- monoclinic TiMgLi2O4 (#7): DFT-r2SCAN (remark: without LO-TO splitting) top zone-centre optical mode 767 1/cm